- PtNiAl2 [Cm]: GGA-PBEsol bulk modulus B 176 GPa
- ZrTiV2O8 [P1]: LDA (remark: doubtful: it includes the strain energy of another functional's geometry) E_mix (ref. ZrVO4 and TiVO4, both Pc) 33.93 meV per atom